Calculated properties

r2SCAN meta-GGA gives Na2HAt in P4/nmm, #129 a H 1s electron count per atom (filled states) of 1.6, a centre of gravity of the occupied H 1s states with respect to the top of the valence band of -0.75 eV, an At 6p electron count per atom (filled states) of 5.7 and a centre of gravity of the occupied At 6p states with respect to the top of the valence band of -1.32 eV.
r²SCAN+rVV10 predicts that RbK2ScI6 in R3, #146 has a Rb 4p electron count per atom (filled states) of 6.0, a centre of gravity of the occupied Rb 4p states with respect to the top of the valence band of -9.71 eV, a K 3p electron count per atom (filled states) of 6.0, a centre of gravity of the occupied K 3p states with respect to the top of the valence band of -12.60 eV, a Sc 3d electron count per atom (filled states) of 1.6 and an I 5p electron count per atom (filled states) of 5.6.
r²SCAN+rVV10 predicts that C8H24Ge2InP in P-1 has a C 2p electron count per atom (filled states) of 3.6, a centre of gravity of the occupied C 2p states with respect to the top of the valence band of -4.08 eV, a P 3p electron count per atom (filled states) of 3.8, a centre of gravity of the occupied P 3p states with respect to the top of the valence band of -1.64 eV, a H 1s electron count per atom (filled states) of 0.6 and a centre of gravity of the occupied H 1s states with respect to the top of the valence band of -4.74 eV.
r2SCAN meta-GGA predicts that Au6Al2Sn in C2/m, #12 has an Au 5d electron count per atom (filled states) of 9.7, an occupied Au 5d band center relative to the Fermi level of -4.91 eV, an Al 3p electron count per atom (filled states) of 2.4, an occupied Al 3p band center relative to the Fermi level of -4.17 eV, a Sn 5s electron count per atom (filled states) of 1.7 and an occupied Sn 5s band center relative to the Fermi level of -7.38 eV.
r2SCAN meta-GGA gives Zr5Mn4Ga in Pmmm, #47 a Ga 4p electron count per atom (filled states) of 2.4 and an occupied Ga 4p band center relative to the Fermi level of -2.46 eV.
r²SCAN+rVV10 gives HgIn4I2Br2 in C2/m, #12 a Hg 5d electron count per atom (filled states) of 9.9, a centre of gravity of the occupied Hg 5d states with respect to the top of the valence band of -7.34 eV, an In 5s electron count per atom (filled states) of 1.8, a centre of gravity of the occupied In 5s states with respect to the top of the valence band of -4.24 eV, an In 5p electron count per atom (filled states) of 1.2 and an I 5p electron count per atom (filled states) of 5.2.
r2SCAN meta-GGA predicts that BaYMgNbO6 in P1 has an O 2p electron count per atom (filled states) of 5.1 and a centre of gravity of the occupied O 2p states with respect to the top of the valence band of -1.80 eV.
r2SCAN meta-GGA predicts that Ti2Cu3Si in P63/mmc, #194 has a Ti 3d electron count per atom (filled states) of 3.0, an occupied Ti 3d band center relative to the Fermi level of -1.63 eV, a Cu 3d electron count per atom (filled states) of 9.7, an occupied Cu 3d band center relative to the Fermi level of -3.64 eV, a Si 3p electron count per atom (filled states) of 3.5 and an occupied Si 3p band center relative to the Fermi level of -3.91 eV.